r2SCAN+rVV10 gives the etch step (*Si)(*SiF)SiF2 + HF(g) → (*Si)SiF3 + *SiHF (HF breaking the Si-Si chain bond; once the site has reacted with 1 F2) on Si(110):F (1 F per top Si) (1.25 nm² surface cell) (remark: its k-points omit Γ, so the gap may be too wide) an E_HOMO − E_vac of the slab before reaction of -7.08 eV and an E_LUMO (slab, before reaction, vs. vacuum) of -5.07 eV.
HSE06//r2SCAN+rVV10 predicts that aminated monoclinic HfO2(001), with 3.8 bridging NH2 and 3.8 bridging OH per nm², after replacing 2.8 NH2 per nm² by Cl (1.05 nm² surface cell) (remark: a rebuilt layer, which a real surface needn't reach; the starting surface has a lower form) has an E_HOMO of the slab (vs. vacuum level) of -7.91 eV and a lowest unoccupied state of the slab, referenced to the vacuum level of -2.64 eV.
r2SCAN+rVV10 predicts that the reaction O-H* + AlHMe2 → O-AlMe2* + H2 (first ligand exchange) on α-cristobalite SiO2(101) with a single-silanol surface concentration of 4.9 × 10¹⁴ cm⁻² (1.63 nm² supercell) has an E_HOMO − E_vac of the slab before the reaction step of -8.31 eV, a pre-reaction slab LUMO (vs. vacuum) of -1.59 eV and a surface-normal dipole of the simulation cell at the TS minus that of the surface before reaction (positive outwards) of 0.10 e Å.
r2SCAN+rVV10 predicts that the etch step (*N)3Si(NH2) + HF(g) → (*N)3SiF + NH3(g) (HF replacing NH2) on amorphous Si3N4 with 4.3 NH2 and 4.3 NH per nm² (at the Si that starts bonded to N at 1.72, N at 1.75, N at 1.77 and N at 1.77 Å, whose 1.72 Å bond breaks, 1.16 nm² cell) (remark: one patch of a glass that a learned potential made; one site of one small amorphous model; the surface is metastable, as it has a lower form) has an E_HOMO − E_vac of the slab before reaction of -4.52 eV and an E_LUMO (slab, before reaction, vs. vacuum) of -0.78 eV.